Calculated properties

We ran r2SCAN+rVV10 on the Pt(110)/HfO2(100)/Pt(110) heterostructure in short circuit with HfO2 in the P42/nmc phase (single-domain abrupt model, 8 cation planes, clamped to the polar phase's lattice, pseudocubic indices, fourfold axis in-plane along the polar phase's long axis, fcc Pt strained to the film) (remark: not checked against measurements) and found that its minor principal strain imposed on the electrode to fit the film (positive in tension) is -6.2 % and its maximum principal strain of the electrode matched to the film (tensile positive) is -4.5 %.
When wurtzite Ga0.67Sc0.33N(0001) sandwiched between short-circuited B-terminated TiB2(0001) electrodes (8 cation layers, ordered alloy with the minority cation in zigzag chains, AlB2-structure TiB2 electrodes strained to the film's in-plane lattice, single domain) is calculated with r2SCAN+rVV10 (remark: not checked against measurements), the minor principal strain imposed on the electrode to fit the film (positive in tension) is -5.3 % and the maximum principal strain of the electrode matched to the film (tensile positive) is -5.3 %.
When a shorted MIM capacitor with a wurtzite Al0.86B0.14N(0001) dielectric and Cu(111) electrodes (film: 8 cation layers, single domain, alloy ordering: zigzag minority-cation chains, electrodes: FCC Cu strained to film, interfaces: abrupt) is calculated with r2SCAN+rVV10 (remark: not checked against measurements), the minor principal strain imposed on the electrode to fit the film (positive in tension) is 5.8 % and the maximum principal strain of the electrode matched to the film (tensile positive) is 6.1 %.